{"compound": "ZrAl2BaO6", "space_group": "R32", "method": "LDA", "frequency of the lowest Γ-point optical mode (negative values denote imaginary frequencies) [cm⁻¹]": -239.0}
{"compound": "α-NiS", "system": "+2% strain along the [1-100] axis, no transverse cell relaxation", "method": "PBEsol", "frequency of the lowest Γ-point optical mode (negative values denote imaginary frequencies) [cm⁻¹]": 69.28}